First-principles data

optB88-vdW run on zirconium boride ZrB12 [Fm-3m], (001)-oriented surface, slab thickness = 11.0 Å finished: WF = 5.43 eV
PET-MAD-S 1.6 (machine-learned potential) run on TlAlPo2 [I4/mcm] finished: V/N = 34.7 Å³ per atom
DFT-HSE06 run on Hf2NbZr3GeSi2 [Amm2] finished: density of states within about 0.4 eV of the Fermi energy = 0.282 states/eV per atom
DFT-HSE06 run on BiTeS2O [P4/nmm], (101)-oriented surface, slab thickness = 11.3 Å finished: theoretical electronic band gap = 0.00 eV